First-principles data

ωB97M-V//ωB97X-D3(BJ) predicts that gaseous MoBr (name: molybdenum monobromide) has a Mo 4d character of the orbital vacated on vertical ionization of 48 %, a Mo 5s character of the orbital vacated on vertical ionization of 43 %, a Br 4p character of the orbital vacated on vertical ionization of 6 % and an rms radius of the orbital vacated by ionization without geometry relaxation of 1.6 Å. ωB97M-V//ωB97X-D3(BJ) gives gaseous MoOCl2 (name: dichlorooxomolybdenum) a Mo 4d character of the orbital vacated on vertical ionization of 66 %, a Cl 3p character of the orbital vacated on vertical ionization of 32 % and an rms radius of the orbital vacated by ionization without geometry relaxation of 1.6 Å.